TiMn2Ga (Fm-3m), same cell size and shape as WMn2Ga | OFR2 (remark: doubtful) | total magnetic moment per atom: 0.74 μ_B/atom
Pt7Ni (Fm-3m) | LDA (remark: doubtful) | total magnetic moment per atom: 0.21 μ_B/atom
orthorhombic copper germanate | rVV10 (remark: not the ground state) | total magnetic moment per atom: 0.20 μ_B/atom
BaSrCaFeS6 (F-43m) | r2SCAN | total magnetic moment per atom: 0.35 μ_B/atom
MnPd3 (Pm-3m), on the lattice of MnNi3 | r2SCAN | total magnetic moment per atom: 1.11 μ_B/atom
Mn3FeAl4 (P4/mmm) | HSE03 (remark: doubtful: it relaxed to a cell whose proportions differ from the given one's by over 8%) | total magnetic moment per atom: 1.68 μ_B/atom
Co2Ni2GePb (P4mm) | r2SCAN | total magnetic moment per atom: 0.26 μ_B/atom
CaMnCr4Se8 (F-43m), +0.5% [111] uniaxial strain | r2SCAN | total magnetic moment per atom: 1.21 μ_B/atom
Fe2Co (P-3m1) | mBEEF | total magnetic moment per atom: 2.38 μ_B/atom
NiAg (R-3m) | WC (remark: doubtful) | total magnetic moment per atom: 0.26 μ_B/atom
CoCu3 (R-3m), same cell size and shape as CoPt3 | LDA | total magnetic moment per atom: 0.43 μ_B/atom
VPt2Se4Te2 (C2/m) | LDA | total magnetic moment per atom: 0.17 μ_B/atom
TiTa2Mn3 (P4/mmm) | r2SCAN | total magnetic moment per atom: 0.09 μ_B/atom
Co4Pt (Immm) | r2SCAN | total magnetic moment per atom: 1.61 μ_B/atom
Fe5Al4Si (P4/mmm), biaxially strained by -1.5% in the (110) plane | PBEsol | total magnetic moment per atom: 0.24 μ_B/atom
LiFeBr4 (I-4) | PBEsol | total magnetic moment per atom: 0.83 μ_B/atom